{"formula": "otherwise clean Si(001)-2×1 with rebonded SB steps", "case": "reaction SiH2Cl* → SiH2* + Cl* (decomposition of an adsorbed fragment; the group's Cl moves to a surface Si atom that is three or more bonds from its site, and its Si atom bonds to a surface Si atom that is bonded to its site) at two neighbouring rebonded atoms at a step's foot (Si-SiH2Cl and Si-Cl), 4.73 nm² cell", "xc": "rev-vdW-DF2//r²SCAN+rVV10", "remark": "not checked against measurements; a bare dimer is flat rather than buckled in some state; its electronic state is in doubt; the steps were kept buckled, though a level form with spins is lower in some methods", "energy of reaction [eV]": -0.31, "ΔEr to the product at the lowest-energy site found [eV]": -0.19}
{"formula": "hydroxylated (0001) surface of wurtzite ZnO with 5.6 bridging OH groups per nm²", "case": "surface O atom (bonded to 3 Zn, and to Zn of the adsorbate; 0.1 Å below the adsorbate-free surface's top heavy atom) beside the adsorbed product of the step O-ZnEt* + O3 → O-Zn(OOOEt)* (earlier: ZnEt2 binds at O-H and loses Et as C2H6), at a coverage of 0.92/nm²", "xc": "PBEsol ΔSCF on r²SCAN+rVV10 geometries", "remark": "its lab check passed, but had no case like this; the slab has an unscreened polarization field; the slab's own field lowers the top's lines by roughly 0.2 eV against the substrate's; the product may have lower forms", "oxygen 1s ionisation energy referred to the adsorbate-free surface's vacuum level after calibration against a single measured line [eV]": 533.04, "O 1s core-level shift with respect to the substrate line [eV]": -0.48}
{"formula": "gas-phase dissociative electron attachment e⁻ + BMe2Cl → BMe2 + Cl⁻", "xc": "PBE0-D3(BJ)//ωB97X-D3(BJ)", "remark": "not checked against measurements", "thermodynamic threshold (T = 0 K) [eV]": 1.76}
{"formula": "wurtzite Al0.75Sc0.25N with Y on 8.33% of the cation sites", "case": "(0001) film at 0% biaxial strain, one quasi-random Al32Sc12Y4N48 cell, uniform polarization reversal through the layered hexagonal structure", "xc": "r²SCAN+rVV10", "volume per cation at the transition state [Å3]": 21.32, "ratio of lattice constants c/a at the transition state": 1.391, "calculated band-gap energy (at the transition state) [eV]": 1.83}